compound & space group & system & method & remark & result \\
\hline
an antiparallel bilayer of SnS2 on HfS2 in AbC BaC stacking & - & sites lettered from the bottom, anions in capitals, strained to a common lattice & HSE06 on r2SCAN+rVV10 geometries & not checked against measurements & valence band maximum relative to the vacuum above (at Γ) -7.082 eV; share of the valence band maximum on layer 1 from the bottom 99 %; share of the valence band maximum on layer 2 from the bottom 1 %; conduction band minimum relative to the vacuum above (at M) -5.056 eV; share of the conduction band minimum on layer 1 from the bottom 66 %; share of the conduction band minimum on layer 2 from the bottom 34 % \\
pristine Si(100) in the p(2×2) asymmetric-dimer structure & - & one impact of a neutral 15 eV Ar atom, incident along the normal, aimed at a point 0.1 Å from the middle of the widest gap between the top atoms, on a line that passes 2.00 Å from Si 1.4 Å below the top and 0.10 Å from Si 2.7 Å below the top, slab at 0 K, depths below the host's highest atom, negative above it & r2SCAN molecular dynamics & one trajectory, not a mean & gain in potential energy (at 671.7 fs) 4.34 eV \\
Rh1 Si1(102) surface & Pnma & outer planes as cut: Rh/Si/RhSi/Si at depths of 0.0/0.1/0.5/0.8 Å, axes: 5.6 × 3.1 × 6.4 Å & rev-vdW-DF2 & not checked against measurements & surface energy 2.54 J/m² \\
atomic H adsorbed on bare tetragonal W2N(001), of the β-Mo2N type & - & coverage 0.68 per nm² & r2SCAN+rVV10 & the surface is metastable, as it has a lower form & shortest bond from adsorbate H to surface W 1.74 Å \\
Te-doped Ge (Fd-3m, 6.8×10²⁰ cm⁻³, 1.56 at.% substitutional Te) & - & periodic array of neutral dopants, at the undoped r2SCAN lattice, no spin-orbit coupling, conduction band edge taken at L & LAK on r2SCAN geometries & not checked against measurements & magnetic moment per dopant 0.13 μB; magnetic moment on Te 0.00 μB; magnetic moment on Te's neighbors 0.06 μB \\
bare TiN(100) & - & reaction [C5H7O2]* + MoCl5 → Cl* + [C5H7O2]MoCl4* at a full inhibitor layer of acetylacetone (enol) (bound by Hacac → C5H7O2* + ½ H2; 3.4 per nm²), 1.78 nm² cell, gas at 10 Pa & transition-state theory on optB88-vdW//r2SCAN+rVV10 & not checked against measurements; each molecule is taken to wait as the bound ion; from a constrained structure, not a true saddle; the adsorbed precursor is ionized, so this holds only at about one per cell; with estimated vibrations & log10 of the rate constant of the reaction from the adsorbed state in s⁻¹ (400 °C) -7.0 \\
CH3CH(CH3)NCHCHNC(CH2)CH3 on Al/Ni-terminated NiAl(110) & - & - & detailed balance with unit sticking on optB88-vdW//rev-vdW-DF2 & the same calculation in rev-vdW-DF2 missed its lab check on binding energies & log10 of the desorption rate constant in s⁻¹ (200 °C) -4.8; log10 of the desorption rate constant in s⁻¹ (300 °C) -0.3; log10 of the desorption rate constant in s⁻¹ (400 °C) 2.8 \\
gas-phase dissociation InH2(NEt2)⁻ → InH(NEt2)⁻ + H & - & - & ωB97M-V//ωB97X-D3(BJ) & not checked against measurements & dissociation energy at 0 K 1.86 eV \\
P atom at the [1-100]-axis symmetric tilt grain boundary on the (11-23) plane of hcp Ru & - & one solute atom per 0.83 nm² & r2SCAN & only its sign was checked against measurements; the host has moments that may be an artifact & Rice-Wang change in the work of separation per solute atom (negative if embrittling) (solute at its most stable site on either fracture surface) -1.62 eV; change in the work of separation per area (solute at its most stable site on either fracture surface) -0.31 J/m² \\
low-cristobalite SiO2 (101) facet carrying trimethylsilyloxy groups at 2.4/nm² and OH at 2.4/nm² & - & C atom (in C5H10O2; bonded to 2 O and C, and to C of the surface) of reacted tBuCOOH (turned into C6H13O2 (with CH3 from the slab, on Si)), coverage 0.61 per nm² & HSE06 ΔSCF on r2SCAN+rVV10 geometries & not checked against measurements; one of several forms of this termination; other products may be lower & core-level C 1s binding-energy shift (relative to C bonded to 2 O and C in gaseous tBuCOOH) -1.72 eV \\
NiCl2 bulk phase & R-3m & etch reaction NiCl2(s) + en(g) → NiCl2(en)(g) (en = ethylenediamine) & rev-vdW-DF2//r2SCAN+rVV10 & only r2SCAN+rVV10 has a lab check's verdict & overall reaction energy per atom removed 0.14 eV \\
C2H5 on Si-terminated tetragonal WSi2(112) & - & - & rev-vdW-DF2 & - & shortest bond from adsorbate C to surface Si 1.91 Å; C-H bond length within the adsorbate 1.10 Å; C-C bond length within the adsorbate 1.53 Å \\
gaseous CFClBr⁻ & - & singlet, anion of: bromochlorofluoromethyl radical & ωB97X-D3(BJ) & - & C-F distance 1.368 Å; C-Cl distance 1.906 Å; C-Br distance 2.161 Å; Br-C-Cl angle 101 degrees; Br-C-F angle 101 degrees; Cl-C-F angle 102 degrees \\
reaction [Al(H2O)6]³⁺ + C7H5O2⁻ ⇌ [Al(C7H5O2)(H2O)5]²⁺ + H2O in aqueous solution & - & ligand, in any protonation state: benzoate & r2SCAN-D4/SMD//B3LYP-D4 with no outer waters & the same calculation in ωB97M-V/SMD missed its lab check; the method's mean absolute error on like measurements is 8.8 log units & log10 of the binding constant at 25 °C 13.7 \\
bare amorphous HfO2 & - & surface Hf atom (bonded to 7 O; 2.2 Å below the surface's top heavy atom; one of 2 alike) & r2SCAN ΔSCF on r2SCAN+rVV10 geometries & its lab check passed, but had no case like this; one small patch, and a learned potential made the glass; less sure for a transition metal in a compound & core-level Hf 4f7/2 binding-energy shift (relative to the substrate's own line) 0.25 eV; initial-state part of the Hf 4f7/2 shift (relative to the substrate's own line) 0.23 eV; final-state (screening) part of the Hf 4f7/2 shift (relative to the substrate's own line) 0.02 eV \\
Ti(CH3C(CH2)CH3)I3 adsorbed on Al-terminated γ-TiAl(110) & - & - & r2SCAN+rVV10//rev-vdW-DF2 & the same calculation in rev-vdW-DF2 missed its lab check; some starts fell apart, so it may be short-lived; the slab's lower magnetic state isn't used & formation energy (against Ti(s), CH4(g), HI(g) and H2(g)) -2.39 eV \\
amorphous InGaZnO4 of low density (4.75 g/cm³) & - & nearest metal to an H on metal at interstitial H (charge -1) & HSE06 ΔSCF on r2SCAN geometries & not checked against measurements; a learned potential made the glass; most sites include a lasting rearrangement of the glass; most sites probably have a lower form & scatter (1σ) of the core-level Zn 2p binding-energy shift (over 7 sites where that is Zn) 0.45 eV \\
polar orthorhombic (Pca21) HfO2 with Ce on 6.25% of the cation sites & - & stress-free, one quasi-random Hf30Ce2O64 cell, uniform polarization reversal with the polar and spacer layers swapping roles & HSE06 on r2SCAN+rVV10 geometries & another path to the same state is lower & calculated band gap (at the transition state) 4.14 eV \\
pair of neutral Ni and Ag atoms in vacuum & - & lowest electronic state found, relative to the separate atoms & scalar-relativistic MP2 & not checked against measurements & interaction energy (0.9 Å apart) 216.3 eV; interaction energy (1 Å apart) 136.3 eV; interaction energy (1.1 Å apart) 86.51 eV; interaction energy (1.2 Å apart) 54.92 eV; interaction energy (1.4 Å apart) 21.47 eV; interaction energy (1.5 Å apart) 12.92 eV \\
N2 O1 Si2 & Cmc2_1 & H at an interstitial site next to H at an interstitial site, charge +1, spin 1/2, about C1 symmetry, nucleus: Si with 1 O at 1.61 Å and 3 N at 1.70 to 1.82 Å, 3.35 Å from the atom with the most spin & PBEsol on HSE06 geometries & this charge is never the stable one; the isotropic part lacks core polarization & isotropic ²⁹Si hyperfine coupling a 1.74 MHz; axial ²⁹Si hyperfine coupling b (A∥ = a + 2b) -0.35 MHz \\
gas-phase reaction TiF4(thf) → TiF4 + THF & - & thf: tetrahydrofuran & ωB97M(2)//PBE0-D3(BJ) & not checked against measurements & bond dissociation enthalpy at 298 K 71.1 kJ/mol \\
β-Ga2O3 & C2/m & Ga-site Na, in its lowest form at each charge & r2SCAN & not checked against measurements & relaxation volume (charge -2, Fermi level at the valence band top) 9.4 Å³; relaxation volume (charge -2, Fermi level at the conduction band bottom) -5.1 Å³; slope of the formation energy with tensile biaxial strain in the (001) plane (charge -2, Fermi level at the valence band top) -157 meV/%; slope of the formation energy with tensile strain under uniaxial stress along [100] (charge -2, Fermi level at the valence band top) -32 meV/% \\
gas-phase dissociative electron attachment e⁻ + In(CH2SiMe3)Cl2 → InCl2⁻ + CH2SiMe3 & - & - & B2GP-PLYP-D3(BJ)//ωB97X-D3(BJ) & not checked against measurements & thermochemical threshold energy at 0 K -0.56 eV \\
the aqueous equilibrium [Ru(H2O)6]³⁺ + C4H5NO4²⁻ ⇌ [Ru(C4H5NO4)(H2O)3]⁺ + 3 H2O & - & ligand, in any protonation state: iminodiacetate & LC-ωPBE-D3(BJ)/SMD//B3LYP-D4 with no outer waters & the same calculation in ωB97M-V/SMD missed its lab check; the method's mean absolute error on like measurements is 8.8 log units & log10 of the binding constant at 25 °C 44.6 \\
clean AlAs(110) & - & band of the symmetric C-H stretch of CH3 bonded to C (3 modes per cell) at the reacting site after the step AsH2C(CH3)3(g) → AsHC(CH3)3* + H* (at two bonded surface atoms (bare Al and bare As)), 1.4 nm² cell & PBEsol & not checked against measurements; the product may have lower forms; rough, from few k-points & infrared intensity (per cell, summed over both in-plane directions) 98 km/mol \\
reaction SiFI* → SiI* + F* on Si-terminated ZrSi2(021) (axes c < a < b) & - & - & optB88-vdW//rev-vdW-DF2 & not checked against measurements & reaction energy (each species adsorbed separately) -0.32 eV \\
2×1-reconstructed clean Ge(001) & - & reaction H2O(g) → OH* + H* (dissociative adsorption) at the two atoms of one dimer (bare Ge and bare Ge), 2.56 nm² cell & HSE06-D3(BJ)//r2SCAN+rVV10 & not checked against measurements & adsorption energy before reaction (negative if bound) -0.57 eV; reaction energy (from the separated reactants to the product) -1.10 eV \\
β-Si3N4(0001) surface terminated with 6.0 OH nm⁻² and 6.0 NH nm⁻² & - & reaction Ru(tmm)(CO)3 → Ru(tmm)(CO)2* + CO (Ru(tmm)(CO)3 = tricarbonyl(trimethylenemethane)ruthenium), 1.50 nm² cell, gas at 10 Pa & transition-state theory on HSE06-D3(BJ)//r2SCAN+rVV10 & r2SCAN+rVV10 missed its lab check on sticking probabilities; the slab has a lower form; with estimated vibrations & Arrhenius activation energy of the reaction from the adsorbed state (250 °C) 1.75 eV; log10 of the rate constant of the reaction from the adsorbed state in s⁻¹ (250 °C) -3.6; log10 of the reverse rate constant in s⁻¹ (250 °C) 7.1; log10 of the reaction probability per collision (250 °C) -15.8 \\
the reaction AlBr* + H* → Al* + HBr* on W(110) & - & - & r2SCAN+rVV10//rev-vdW-DF2 & this method puts whole depositions too far uphill & reaction energy (each species adsorbed separately) 2.39 eV \\
amorphous Al2O3 with 7.2 OH per nm² & - & tetrakis(dimethylamido)hafnium adsorbed on a full inhibitor layer of acetic acid (bound by AcOH + OH* → C2H3O2* + H2O; 5.4 per nm²), 1.11 nm² cell, gas at 10 Pa & transition-state theory on rev-vdW-DF2//r2SCAN+rVV10 & not checked against measurements; one patch of a glass that a learned potential made; the reference layer relaxed to a lower form; the slab has a lower form; with estimated vibrations & log10 of the equilibrium fractional coverage by the intact molecule, ignoring reactions (250 °C) -11.4 \\
pristine (111) facet of Cu & - & ordered monolayer of the amine C4H11N (R-NH2 → RNH2*, R = butyl), 3.64 molecules per nm², 1 per cell & rev-vdW-DF2 & this kind of calculation missed its lab check; such changes were mostly too negative & change in work function on coating -2.41 eV \\
clean (111) surface of Cu2O & - & reaction Cu* + CH3COOH(g) → Cu vacancy holding 1 H + Cu(CH3COO)(g) at a top Cu atom (originally bonded to 1 O), 1.24 nm² cell & RPBE//r2SCAN+rVV10 & r2SCAN+rVV10 missed its lab check on which materials etch; its electronic state is in doubt & overall reaction energy per atom removed 1.58 eV \\